First-principles data

gas-phase DEA channel BCl3(thf) + e⁻ → Cl⁻ + BCl2(thf), thf: tetrahydrofuran / ωB97M-V//ωB97X-D3(BJ) (remark: not checked against measurements) / thermochemical threshold energy at 0 K: 1.54 eV
gas-phase dissociative ionization e⁻ + GeMe2(SiH3) → GeMe(SiH3) + CH3⁺ + 2 e⁻ / r2SCAN-D4//ωB97X-D3(BJ) (remark: not checked against measurements) / thermochemical threshold energy at 0 K: 12.41 eV
gas-phase dissociative attachment (e + ZnCl2(PH3) → Cl + ZnCl(PH3)⁻, anion made up of weakly associated fragments) / B2GP-PLYP-D3(BJ)//ωB97X-D3(BJ) (remark: not checked against measurements) / thermochemical threshold energy at 0 K: 2.50 eV
the gas-phase dissociative electron attachment e⁻ + Ir(EtCp)(cod) → Ir(cod) + EtCp⁻, cod: 1,5-cyclooctadiene / r2SCAN-D4//ωB97X-D3(BJ) (remark: not checked against measurements) / thermochemical threshold energy at 0 K: 3.21 eV
gas-phase dissociative electron attachment e⁻ + TiF4(OMe2) → TiF4⁻ + Me2O / r2SCAN-D4//ωB97X-D3(BJ) (remark: not checked against measurements) / thermochemical threshold energy at 0 K: -0.50 eV
gas-phase dissociative electron attachment e⁻ + CrCp → Cr + Cp⁻ / B2GP-PLYP-D3(BJ)//ωB97X-D3(BJ) (remark: not checked against measurements) / thermochemical threshold energy at 0 K: 0.68 eV
gas-phase dissociative ionization e⁻ + i-C4H10 → iPr + CH3⁺ + 2 e⁻, parent molecule: isobutane / ωB97M-V//ωB97X-D3(BJ) / thermochemical threshold energy at 0 K: 13.42 eV
electron-induced breakup of a free Ir(SiH3) molecule into atomic iridium, the SiH3⁺ cation and 2 outgoing electrons / r2SCAN-D4//ωB97X-D3(BJ) (remark: not checked against measurements) / thermochemical threshold energy at 0 K: 11.48 eV